Computed values

| Formula | Space group | Functional | Result |
|---|---|---|---|
| LuScIn2N4 | Cmmm | DFT-PBEsol | shear modulus (VRH average) 118.7 GPa; isotropic Young's modulus in the Voigt–Reuss–Hill (VRH) scheme 293.5 GPa; Poisson's ratio (Hill) 0.236; aggregate compressional wave velocity VP 6.372 km/s; aggregate shear-wave velocity VS 3.743 km/s |
| PtCa4 | P2/m | HISS | mean atomic volume 38 Å³/atom |